- hexagonal LaPdP (P-6m2): rev-vdW-DF2 electronic DOS in a window of about ±0.2 eV centered on the Fermi energy 0.303 states/eV per atom, average v_F 3.375 10⁵ m/s
- orthorhombic La2AgAu (Amm2): vdW-DF-C09 electronic DOS in a window of about ±0.2 eV centered on the Fermi energy 0.854 states/eV per atom, average v_F 3.281 10⁵ m/s
- TaW2S2Se4 (P3m1): rev-vdW-DF2 electronic DOS in a window of about ±0.2 eV centered on the Fermi energy 0.464 states/eV per atom
- orthorhombic Ir5Pt (Cmmm), (001) in-plane biaxial strain of +1%: WC electronic DOS in a window of about ±0.2 eV centered on the Fermi energy 1.035 states/eV per atom
- AgY2ScC (P4/mmm), on the lattice of MgY2ScC: r2SCAN+SOC electronic DOS in a window of about ±0.2 eV centered on the Fermi energy 1.083 states/eV per atom
- CaIrSn (P4/nmm), at 3 GPa: PBEsol electronic DOS in a window of about ±0.2 eV centered on the Fermi energy 0.474 states/eV per atom
- rhombohedral PdZrF6 (R-3): PBEsol+U+SOC electronic DOS in a window of about ±0.2 eV centered on the Fermi energy 0.886 states/eV per atom
- V2MoCr (F-43m), +3% biaxial strain in the (001) plane, other dimensions held: MS1 electronic DOS in a window of about ±0.2 eV centered on the Fermi energy 0.986 states/eV per atom, average v_F 4.421 10⁵ m/s, strain energy 36.53 meV per atom, average in-plane stress (tensile positive) 13.61 GPa